- beta-Cu₃Ti, r²SCAN meta-GGA geometry, axes labelled b, c, a from longest to shortest: PBEsol + Boltzmann transport with a constant mean free path (remark: the same calculation in r2SCAN missed its lab check; the mean Hall coefficient's sign depends on the scattering that is assumed; so anisotropic that a polycrystal's value can lie far from the mean) ordinary Hall coefficient for B ∥ a and ω_cτ ≪ 1 at 295 K (R_H < 0 for electrons) -0.339 ×10⁻¹⁰ m³/C, weak-field ordinary Hall coefficient at 295 K with the magnetic field along the b axis 1.06 ×10⁻¹⁰ m³/C, initial slope dρ_H/dB of the ordinary Hall resistivity at 295 K for B ∥ c (negative if electron-like) 1.23 ×10⁻¹⁰ m³/C, orientationally averaged weak-field ordinary Hall coefficient at 295 K 0.648 ×10⁻¹⁰ m³/C
- BC₂Sc₂ [I4/mmm], structure optimized with r2SCAN: r²SCAN + Boltzmann transport with a constant mean free path (remark: this method missed its lab check; a component's sign depends on the scattering that is assumed; the bands' parts of the mean Hall coefficient nearly cancel, so unequal scattering could change even its sign) ordinary Hall coefficient for B ∥ a and ω_cτ ≪ 1 at 295 K (R_H < 0 for electrons) 0.146 ×10⁻¹⁰ m³/C, initial slope dρ_H/dB of the ordinary Hall resistivity at 295 K for B ∥ c (negative if electron-like) -1.03 ×10⁻¹⁰ m³/C, orientationally averaged weak-field ordinary Hall coefficient at 295 K -0.248 ×10⁻¹⁰ m³/C
- AuCl₃Cs [Pm-3m], structure optimized with r2SCAN: HSE06 + Boltzmann transport with a constant relaxation time (remark: the same calculation in r2SCAN missed its lab check on Hall coefficients for a constant mean free path; without dispersion, so weakly bound layers or chains may lie too far apart) ordinary R_H at 295 K (low-field limit, negative if electron-like) 5.96 ×10⁻¹⁰ m³/C
- B₃Re₇ [P6₃mc], structure optimized with r2SCAN: HSE06 + Boltzmann transport with a constant mean free path (remark: the same calculation in r2SCAN missed its lab check; a component's sign depends on the scattering that is assumed) ordinary Hall coefficient for B ∥ a and ω_cτ ≪ 1 at 295 K (R_H < 0 for electrons) -0.305 ×10⁻¹⁰ m³/C, initial slope dρ_H/dB of the ordinary Hall resistivity at 295 K for B ∥ c (negative if electron-like) -2.01 ×10⁻¹⁰ m³/C, orientationally averaged weak-field ordinary Hall coefficient at 295 K -0.873 ×10⁻¹⁰ m³/C
- CaMgPd [Pnma], crystal structure from r2SCAN, cell edges b, a, c in order of increasing length: LAK + Boltzmann transport with a constant mean free path (remark: the same calculation in r2SCAN missed its lab check) ordinary Hall coefficient for B ∥ a and ω_cτ ≪ 1 at 295 K (R_H < 0 for electrons) -1.84 ×10⁻¹⁰ m³/C, weak-field ordinary Hall coefficient at 295 K with the magnetic field along the b axis -0.400 ×10⁻¹⁰ m³/C, initial slope dρ_H/dB of the ordinary Hall resistivity at 295 K for B ∥ c (negative if electron-like) -0.790 ×10⁻¹⁰ m³/C, orientationally averaged weak-field ordinary Hall coefficient at 295 K -1.01 ×10⁻¹⁰ m³/C
- CaF2-type nickel disilicide, structure optimized with r2SCAN: PBEsol + Boltzmann transport with a constant relaxation time (remark: the same calculation in r2SCAN missed its lab check on Hall coefficients for a constant mean free path; the mean Hall coefficient's sign depends on the scattering that is assumed) ordinary R_H at 295 K (low-field limit, negative if electron-like) 2.96 ×10⁻¹⁰ m³/C
- B2 RuZr [Pm-3m], structure optimized with r2SCAN: HSE06 + Boltzmann transport with a constant mean free path (remark: the same calculation in r2SCAN missed its lab check) ordinary R_H at 295 K (low-field limit, negative if electron-like) 3.01 ×10⁻¹⁰ m³/C
- Pd₅Ti₃ [P4/mmm], structure optimized with r2SCAN: HSE06 + Boltzmann transport with a constant relaxation time (remark: the same calculation in r2SCAN missed its lab check on Hall coefficients for a constant mean free path; the lattice has imaginary phonons at 295 K in one or more functionals; the mean Hall coefficient's sign depends on the scattering that is assumed; so anisotropic that a polycrystal's value can lie far from the mean) ordinary Hall coefficient for B ∥ a and ω_cτ ≪ 1 at 295 K (R_H < 0 for electrons) -3.81 ×10⁻¹⁰ m³/C, initial slope dρ_H/dB of the ordinary Hall resistivity at 295 K for B ∥ c (negative if electron-like) 0.532 ×10⁻¹⁰ m³/C, orientationally averaged weak-field ordinary Hall coefficient at 295 K -2.36 ×10⁻¹⁰ m³/C
- HfNiP [Pnma], r2SCAN structure, axes b < a < c: LAK + Boltzmann transport with a constant relaxation time (remark: the same calculation in r2SCAN missed its lab check on Hall coefficients for a constant mean free path; a component's sign depends on the scattering that is assumed) ordinary Hall coefficient for B ∥ a and ω_cτ ≪ 1 at 295 K (R_H < 0 for electrons) 3.03 ×10⁻¹⁰ m³/C, weak-field ordinary Hall coefficient at 295 K with the magnetic field along the b axis -0.061 ×10⁻¹⁰ m³/C, initial slope dρ_H/dB of the ordinary Hall resistivity at 295 K for B ∥ c (negative if electron-like) 5.76 ×10⁻¹⁰ m³/C, orientationally averaged weak-field ordinary Hall coefficient at 295 K 2.91 ×10⁻¹⁰ m³/C
- BaGe₃Rh [I4mm], structure optimized with r2SCAN: r²SCAN + Boltzmann transport with a constant relaxation time (remark: this method missed its lab check on Hall coefficients for a constant mean free path; a component's sign depends on the scattering that is assumed) ordinary Hall coefficient for B ∥ a and ω_cτ ≪ 1 at 295 K (R_H < 0 for electrons) 2.44 ×10⁻¹⁰ m³/C, initial slope dρ_H/dB of the ordinary Hall resistivity at 295 K for B ∥ c (negative if electron-like) 2.84 ×10⁻¹⁰ m³/C, orientationally averaged weak-field ordinary Hall coefficient at 295 K 2.57 ×10⁻¹⁰ m³/C
- PdSbSe [P213], r2SCAN structure: HSE06 + Boltzmann transport with a constant mean free path (remark: the same calculation in r2SCAN missed its lab check; the mean Hall coefficient's sign depends on the scattering that is assumed) ordinary R_H at 295 K (low-field limit, negative if electron-like) 6.30 ×10⁻¹⁰ m³/C
- Ca3Pb [Pm-3m], r2SCAN structure: r²SCAN + SOC + Boltzmann transport with a constant relaxation time (remark: the same calculation in r2SCAN missed its lab check on Hall coefficients for a constant mean free path; its Fermi surface is small, so slight doping could change this greatly; it has a gap, or nearly one, in some functional, so may be no metal; the lattice has imaginary phonons at 295 K in one or more functionals) ordinary R_H at 295 K (low-field limit, negative if electron-like) -48.3 ×10⁻¹⁰ m³/C
- GaLi₂Rh [F-43m], structure optimized with r2SCAN: r²SCAN + Boltzmann transport with a constant mean free path (remark: this method missed its lab check; the mean Hall coefficient's sign depends on the scattering that is assumed; the bands' parts of the mean Hall coefficient nearly cancel, so unequal scattering could change even its sign) ordinary R_H at 295 K (low-field limit, negative if electron-like) -0.294 ×10⁻¹⁰ m³/C
- barium monosilicide [Cmcm], r2SCAN-optimized geometry with lattice parameters c < a < b: r²SCAN + SOC + Boltzmann transport with a constant relaxation time (remark: the same calculation in r2SCAN missed its lab check on Hall coefficients for a constant mean free path; the mean Hall coefficient's sign depends on the scattering that is assumed; so anisotropic that a polycrystal's value can lie far from the mean) ordinary Hall coefficient for B ∥ a and ω_cτ ≪ 1 at 295 K (R_H < 0 for electrons) -39.2 ×10⁻¹⁰ m³/C, weak-field ordinary Hall coefficient at 295 K with the magnetic field along the b axis 115 ×10⁻¹⁰ m³/C, initial slope dρ_H/dB of the ordinary Hall resistivity at 295 K for B ∥ c (negative if electron-like) -14.6 ×10⁻¹⁰ m³/C, orientationally averaged weak-field ordinary Hall coefficient at 295 K 20.5 ×10⁻¹⁰ m³/C
- CsCl-type LaMg: r²SCAN + Boltzmann transport with electron-phonon scattering (remark: this method missed its lab check on Hall coefficients for a constant mean free path; the phonons aren't converged) ordinary R_H at 295 K (low-field limit, negative if electron-like) -1.70 ×10⁻¹⁰ m³/C, Hall mobility limited by electron-phonon scattering at T = 295 K 2.8 cm² V⁻¹ s⁻¹
- La₃Sb₅Zr [P6₃/mcm], structure optimized with r2SCAN: PBEsol + Boltzmann transport with a constant mean free path (remark: the same calculation in r2SCAN missed its lab check; without dispersion, so weakly bound layers or chains may lie too far apart; may not be converged; so anisotropic that a polycrystal's value can lie far from the mean) ordinary Hall coefficient for B ∥ a and ω_cτ ≪ 1 at 295 K (R_H < 0 for electrons) 11.7 ×10⁻¹⁰ m³/C, initial slope dρ_H/dB of the ordinary Hall resistivity at 295 K for B ∥ c (negative if electron-like) -9.15 ×10⁻¹⁰ m³/C, orientationally averaged weak-field ordinary Hall coefficient at 295 K 4.76 ×10⁻¹⁰ m³/C
- LuZn₂ [Imma], r2SCAN-optimized geometry with lattice parameters a < b < c: r²SCAN + Boltzmann transport with a constant mean free path (remark: this method missed its lab check; the bands' parts of the mean Hall coefficient nearly cancel, so unequal scattering could change even its sign) ordinary Hall coefficient for B ∥ a and ω_cτ ≪ 1 at 295 K (R_H < 0 for electrons) -2.19 ×10⁻¹⁰ m³/C, weak-field ordinary Hall coefficient at 295 K with the magnetic field along the b axis 3.49 ×10⁻¹⁰ m³/C, initial slope dρ_H/dB of the ordinary Hall resistivity at 295 K for B ∥ c (negative if electron-like) 1.67 ×10⁻¹⁰ m³/C, orientationally averaged weak-field ordinary Hall coefficient at 295 K 0.990 ×10⁻¹⁰ m³/C
- Au₂Y₃ [P4/mbm], structure optimized with r2SCAN: r²SCAN + Boltzmann transport with a constant mean free path (remark: this method missed its lab check; the bands' parts of the mean Hall coefficient nearly cancel, so unequal scattering could change even its sign) ordinary Hall coefficient for B ∥ a and ω_cτ ≪ 1 at 295 K (R_H < 0 for electrons) -3.88 ×10⁻¹⁰ m³/C, initial slope dρ_H/dB of the ordinary Hall resistivity at 295 K for B ∥ c (negative if electron-like) 14.6 ×10⁻¹⁰ m³/C, orientationally averaged weak-field ordinary Hall coefficient at 295 K 2.27 ×10⁻¹⁰ m³/C
- L21 AlNi₂V, structure optimized with r2SCAN: LAK + Boltzmann transport with a constant relaxation time (remark: the same calculation in r2SCAN missed its lab check on Hall coefficients for a constant mean free path; the lattice has imaginary phonons at 295 K in one or more functionals) ordinary R_H at 295 K (low-field limit, negative if electron-like) 1.23 ×10⁻¹⁰ m³/C
- BaSn [Cmcm], c < a < b setting: PBEsol + Boltzmann transport with electron-phonon scattering (remark: the same calculation in r2SCAN missed its lab check on Hall coefficients for a constant mean free path; so anisotropic that a polycrystal's value can lie far from the mean; the functionals disagree on the Hall coefficient's sign) ordinary Hall coefficient for B ∥ a and ω_cτ ≪ 1 at 295 K (R_H < 0 for electrons) 0.270 ×10⁻¹⁰ m³/C, weak-field ordinary Hall coefficient at 295 K with the magnetic field along the b axis 37.5 ×10⁻¹⁰ m³/C, initial slope dρ_H/dB of the ordinary Hall resistivity at 295 K for B ∥ c (negative if electron-like) -1.99 ×10⁻¹⁰ m³/C, orientationally averaged weak-field ordinary Hall coefficient at 295 K 11.9 ×10⁻¹⁰ m³/C, Hall mobility μ_H limited by electron-phonon scattering (T = 295 K, from orientationally averaged quantities) 18 cm² V⁻¹ s⁻¹
- HfBi2 [Pnnm], r2SCAN structure, axes c < a < b: PBEsol + Boltzmann transport with a constant mean free path (remark: the same calculation in r2SCAN missed its lab check; without dispersion, so weakly bound layers or chains may lie too far apart; the mean Hall coefficient's sign depends on the scattering that is assumed; so anisotropic that a polycrystal's value can lie far from the mean) ordinary Hall coefficient for B ∥ a and ω_cτ ≪ 1 at 295 K (R_H < 0 for electrons) 25.0 ×10⁻¹⁰ m³/C, weak-field ordinary Hall coefficient at 295 K with the magnetic field along the b axis 6.87 ×10⁻¹⁰ m³/C, initial slope dρ_H/dB of the ordinary Hall resistivity at 295 K for B ∥ c (negative if electron-like) -0.382 ×10⁻¹⁰ m³/C, orientationally averaged weak-field ordinary Hall coefficient at 295 K 10.5 ×10⁻¹⁰ m³/C
- CuGeSc [P-62m], structure optimized with r2SCAN: LAK + Boltzmann transport with a constant mean free path (remark: the same calculation in r2SCAN missed its lab check; the mean Hall coefficient's sign depends on the scattering that is assumed; so anisotropic that a polycrystal's value can lie far from the mean) ordinary Hall coefficient for B ∥ a and ω_cτ ≪ 1 at 295 K (R_H < 0 for electrons) -16.5 ×10⁻¹⁰ m³/C, initial slope dρ_H/dB of the ordinary Hall resistivity at 295 K for B ∥ c (negative if electron-like) 30.4 ×10⁻¹⁰ m³/C, orientationally averaged weak-field ordinary Hall coefficient at 295 K -0.862 ×10⁻¹⁰ m³/C
- La2Ni5C3 [P4/mbm], r2SCAN structure: HSE06 + Boltzmann transport with a constant mean free path (remark: the same calculation in r2SCAN missed its lab check) ordinary Hall coefficient for B ∥ a and ω_cτ ≪ 1 at 295 K (R_H < 0 for electrons) 2.68 ×10⁻¹⁰ m³/C, initial slope dρ_H/dB of the ordinary Hall resistivity at 295 K for B ∥ c (negative if electron-like) 49.0 ×10⁻¹⁰ m³/C, orientationally averaged weak-field ordinary Hall coefficient at 295 K 18.1 ×10⁻¹⁰ m³/C
- CdTi₂ [I4/mmm]: r²SCAN + Boltzmann transport with electron-phonon scattering (remark: this method missed its lab check on Hall coefficients for a constant mean free path) ordinary Hall coefficient for B ∥ a and ω_cτ ≪ 1 at 295 K (R_H < 0 for electrons) 11.3 ×10⁻¹⁰ m³/C, initial slope dρ_H/dB of the ordinary Hall resistivity at 295 K for B ∥ c (negative if electron-like) 2.30 ×10⁻¹⁰ m³/C, orientationally averaged weak-field ordinary Hall coefficient at 295 K 8.30 ×10⁻¹⁰ m³/C, Hall mobility μ_H limited by electron-phonon scattering (T = 295 K, from orientationally averaged quantities) 24 cm² V⁻¹ s⁻¹
- Au₆Ga₃Sr₂ [R-3c], structure optimized with r2SCAN: r²SCAN + SOC + Boltzmann transport with a constant mean free path (remark: the same calculation in r2SCAN missed its lab check) ordinary Hall coefficient for B ∥ a and ω_cτ ≪ 1 at 295 K (R_H < 0 for electrons) -12.4 ×10⁻¹⁰ m³/C, initial slope dρ_H/dB of the ordinary Hall resistivity at 295 K for B ∥ c (negative if electron-like) -2.41 ×10⁻¹⁰ m³/C, orientationally averaged weak-field ordinary Hall coefficient at 295 K -9.09 ×10⁻¹⁰ m³/C
- InLaPt₄ [F-43m], structure optimized with r2SCAN: r²SCAN + SOC + Boltzmann transport with a constant relaxation time (remark: the same calculation in r2SCAN missed its lab check on Hall coefficients for a constant mean free path; the mean Hall coefficient's sign depends on the scattering that is assumed) ordinary R_H at 295 K (low-field limit, negative if electron-like) 5.07 ×10⁻¹⁰ m³/C
- In₄Sr [C2/m], r2SCAN-relaxed structure, b < c < a: r²SCAN + SOC + Boltzmann transport with a constant relaxation time (remark: the same calculation in r2SCAN missed its lab check on Hall coefficients for a constant mean free path; the mean Hall coefficient's sign depends on the scattering that is assumed; so anisotropic that a polycrystal's value can lie far from the mean) orientationally averaged weak-field ordinary Hall coefficient at 295 K 2.36 ×10⁻¹⁰ m³/C
- PdTa [P4/nmm], structure optimized with r2SCAN: LAK + Boltzmann transport with a constant mean free path (remark: the same calculation in r2SCAN missed its lab check; a component's sign depends on the scattering that is assumed; so anisotropic that a polycrystal's value can lie far from the mean) ordinary Hall coefficient for B ∥ a and ω_cτ ≪ 1 at 295 K (R_H < 0 for electrons) 1.28 ×10⁻¹⁰ m³/C, initial slope dρ_H/dB of the ordinary Hall resistivity at 295 K for B ∥ c (negative if electron-like) 0.089 ×10⁻¹⁰ m³/C, orientationally averaged weak-field ordinary Hall coefficient at 295 K 0.883 ×10⁻¹⁰ m³/C
- RuScSi [Pnma], crystal structure from r2SCAN, cell edges b, a, c in order of increasing length: r²SCAN + Boltzmann transport with a constant relaxation time (remark: this method missed its lab check on Hall coefficients for a constant mean free path; so anisotropic that a polycrystal's value can lie far from the mean) ordinary Hall coefficient for B ∥ a and ω_cτ ≪ 1 at 295 K (R_H < 0 for electrons) 1.32 ×10⁻¹⁰ m³/C, weak-field ordinary Hall coefficient at 295 K with the magnetic field along the b axis 2.29 ×10⁻¹⁰ m³/C, initial slope dρ_H/dB of the ordinary Hall resistivity at 295 K for B ∥ c (negative if electron-like) 3.87 ×10⁻¹⁰ m³/C, orientationally averaged weak-field ordinary Hall coefficient at 295 K 2.49 ×10⁻¹⁰ m³/C
- BGe₃Nb₅ [P6₃/mcm], structure optimized with r2SCAN: r²SCAN + SOC + Boltzmann transport with a constant relaxation time (remark: the same calculation in r2SCAN missed its lab check on Hall coefficients for a constant mean free path; a component's sign depends on the scattering that is assumed) ordinary Hall coefficient for B ∥ a and ω_cτ ≪ 1 at 295 K (R_H < 0 for electrons) -5.66 ×10⁻¹⁰ m³/C, initial slope dρ_H/dB of the ordinary Hall resistivity at 295 K for B ∥ c (negative if electron-like) -0.710 ×10⁻¹⁰ m³/C, orientationally averaged weak-field ordinary Hall coefficient at 295 K -4.01 ×10⁻¹⁰ m³/C
- LiPd [P-6m2]: RPBE + Boltzmann transport with electron-phonon scattering (remark: the same calculation in r2SCAN missed its lab check on Hall coefficients for a constant mean free path; so anisotropic that a polycrystal's value can lie far from the mean) ordinary Hall coefficient for B ∥ a and ω_cτ ≪ 1 at 295 K (R_H < 0 for electrons) -1.88 ×10⁻¹⁰ m³/C, initial slope dρ_H/dB of the ordinary Hall resistivity at 295 K for B ∥ c (negative if electron-like) -1.35 ×10⁻¹⁰ m³/C, orientationally averaged weak-field ordinary Hall coefficient at 295 K -1.70 ×10⁻¹⁰ m³/C, Hall mobility μ_H limited by electron-phonon scattering (T = 295 K, from orientationally averaged quantities) 50 cm² V⁻¹ s⁻¹
- In [I4/mmm], r2SCAN structure: HSE06 + Boltzmann transport with a constant mean free path (remark: the same calculation in r2SCAN missed its lab check; the mean Hall coefficient's sign depends on the scattering that is assumed) ordinary Hall coefficient for B ∥ a and ω_cτ ≪ 1 at 295 K (R_H < 0 for electrons) -0.310 ×10⁻¹⁰ m³/C, initial slope dρ_H/dB of the ordinary Hall resistivity at 295 K for B ∥ c (negative if electron-like) 0.963 ×10⁻¹⁰ m³/C, orientationally averaged weak-field ordinary Hall coefficient at 295 K 0.115 ×10⁻¹⁰ m³/C